Computed values

Formula	Space group	Case	Theory	Remark	Result
clean Si(100)-p(2×2) surface with asymmetric dimers	-	Si atom (bonded to 3 H and N) of intact adsorbed SiH3(NMe2), coverage = 0.85/nm2	r2SCAN ΔSCF on r2SCAN+rVV10 geometries	its lab check passed, but had no case like this; at best metastable, as a reacted form is lower	Si 2p3/2 core-electron binding energy (CEBE) from the adsorbate-free substrate's vacuum level on a scale anchored to one measured line 106.25 eV; ΔE_B(Si 2p3/2) relative to the substrate line 2.01 eV; initial-state part of BE(Si 2p3/2) − BE(substrate Si 2p3/2) 0.95 eV; relaxation contribution to the Si 2p3/2 chemical shift with respect to the substrate peak 1.06 eV
nitrided SiO2 on the (0001) and (000-1) faces of 4H-SiC	-	C atom (bonded to 1 O at 1.43 Å and 3 Si at 1.88 to 1.95 Å; bonded to the added O; 0.7 Å into the 4H-SiC from the interface at the C face (000-1) of 4H-SiC) at interstitial O (charge -2; 0.6 Å into the amorphous SiO2 from the interface at the C face (000-1) of 4H-SiC) in a stack	hybrid DFT (HSE06)	one small model of the interface; a lower structure may be missing	IAO partial charge on C in the ground state -0.59 e
reaction Rh(acac)(cod)* → Rh(acac)* + cod* on Rh(111) precovered with 2.5 CH3 per nm²	-	1.57 nm² cell, acac: acetylacetonate, cod: 1,5-cyclooctadiene	optB88-vdW//rev-vdW-DF2	the same calculation in rev-vdW-DF2 missed its lab check on clean surfaces' barriers; the layer rearranges into a higher form than its reference, and a lower one may exist; the search may have missed a lower arrangement of the layer; DFT didn't follow the whole path	E_a from the adsorbed reactant 1.57 eV
W native oxide, modeled as a-WO3 with 4.1 OH/nm²	-	reaction O-H* + Ru(EtCp)(NC4H4) → O-Ru(EtCp)* + pyrrole (Ru(EtCp)(NC4H4) = (ethylcyclopentadienyl)(pyrrolyl)ruthenium), A = 1.46 nm² per cell	r2SCAN+rVV10	one patch of a glass that a learned potential made	Bader charge of the reacting O atom at the transition state -0.94 e; Bader charge of the reacting H atom at the transition state 0.54 e; Bader charge of the reacting Ru atom at the transition state 0.77 e; Bader charge of the reacting N atom at the transition state -1.30 e
3C-CSi	F-43m	Au_i center, q = +1, defect density 1×10²⁰ cm⁻³, without phonon-carrier scattering	PBEsol (partly with r2SCAN force constants) + T-matrix and Boltzmann transport	the same calculation in r2SCAN missed its lab check on dopants that give free carriers; the defect's scattering is probably a little low; from a small supercell, whose images affect the defect strongly	k_L (T = 200 K) 137 W/(m·K); k_L (T = 400 K) 103 W/(m·K); k_L (T = 600 K) 82.6 W/(m·K)
the gas-phase dissociation SiEtF3 → SiF3 + C2H5	-	-	ωB97M-V//ωB97X-D3(BJ)	not checked against measurements	ΔE_diss(0 K) 4.24 eV
gaseous TiCpH⁻	-	quartet, anion of: (cyclopentadienyl)hydridotitanium	ωB97X-D3(BJ)	a ground state's spin is unsure; more diffuse functions might bind the anion more	ZPE 2.340 eV
HfZrO4	Pc	C on O's site, an ordered alloy, in its lowest form at each charge	DD-r2SCAN	not checked against measurements	transition level (+2/-2) above E_v 3.38 eV; pressure coefficient of the energy separation from the VBM up to the (+2/-2) level 6 meV/GPa; shift per unit pressure of the (+2/-2) trap depth measured from the conduction band edge, E_C − E_T 8 meV/GPa